DFT results

| Crystal | Case | Functional | Remark | Surface deformation energy [eV] | Adsorbate strain energy (distortion/interaction analysis) [eV] | Interaction energy of the strained adsorbate and surface in the distortion/interaction analysis [eV] | Nonlocal dispersion component of E_ads [eV] | Zero-point vibrational energy difference upon adsorption [eV] | Highest adsorbate harmonic frequency [cm⁻¹] |
|---|---|---|---|---|---|---|---|---|---|
| AsH3/aminated m-HfO2(001) (3.8 μ-NH2 and 3.8 μ-OH per nm²) | non-dissociative adsorption, θ = 0.95 nm⁻² | r²SCAN+rVV10 | the surface is metastable, as it has a lower form | 0.07 | 0.01 | -0.53 | -0.23 | 0.05 | 2221 |
| SiH2Cl2 on the clean zb-ZnS(110) surface | non-dissociative adsorption, θ = 0.82 nm⁻² | r²SCAN+rVV10 | - | 0.05 | 0.02 | -0.69 | -0.30 | 0.02 | 2309 |